Simulation summary

compound  space group  functional  states at the Fermi level [per eV per atom]
CuZnGa intermetallic  Pnma, #62  r2SCAN meta-GGA  0.27
Ba2Sr  Cm  r2SCAN meta-GGA  0.42
CaLa₃Al₈ intermetallic  P3m1, #156  r2SCAN meta-GGA  0.55
La₃Ir₂PdSn₃ intermetallic  P6̄2m, #189  r2SCAN meta-GGA  0.41
Pr₂Ni₇P₄ (praseodymium nickel phosphide)  Pmn2₁, #31  r2SCAN meta-GGA  0.53
Cr₂GeMnN  I4/mcm, #140  r2SCAN meta-GGA  0.52
V₂CrPd₉ intermetallic  P4/mmm, #123  r2SCAN meta-GGA  0.86
La₂Mg₁₆Bi intermetallic  R3m, #160  r2SCAN meta-GGA  0.41
Ba₃Sr₁₂La intermetallic  P4/mmm, #123  r2SCAN meta-GGA  1.09
RhPt₃Sn₄ intermetallic  P2/m, #10  r2SCAN meta-GGA  0.39
La₂InGa₃ intermetallic  Fmmm, #69  r2SCAN meta-GGA  0.46
BaPtAg₂ intermetallic  R3m, #160  r2SCAN meta-GGA  0.40
Ba2InSn3  Cm  r2SCAN meta-GGA  0.43
Sr4Ca4CuCo7O24  Cm  r2SCAN+U  0.17
Ba₅P (barium phosphide)  P4/mmm, #123  r2SCAN meta-GGA  0.48
Pt₃In₂Sn intermetallic  Cmcm, #63  r2SCAN meta-GGA  0.34
Au₈ZnAl₂ intermetallic  C2/m, #12  r2SCAN meta-GGA  0.19
Ca3In2Sn  Cmmm  r2SCAN meta-GGA  0.26
Pt₂NiIn intermetallic  P4/mmm, #123  r2SCAN meta-GGA  0.52
CuSSe₂Y₄  P2/m, #10  r2SCAN meta-GGA  0.61
PtIn₂ intermetallic  C2/m, #12  r2SCAN meta-GGA  0.33
LaPd₃Zn₉ intermetallic  C2/m, #12  r2SCAN meta-GGA  0.46
CaRh₂GaP (calcium rhodium gallium phosphide)  I4mm, #107  r2SCAN meta-GGA  0.27
Y4Ga2Te  I-42d  r2SCAN meta-GGA  0.18